We ran r2SCAN meta-GGA on Mo₃Si (trimolybdenum silicide) in Pm3̄n and found that its average Bader charge of Mo is 0.21 e and its average Bader charge of Si is -0.62 e.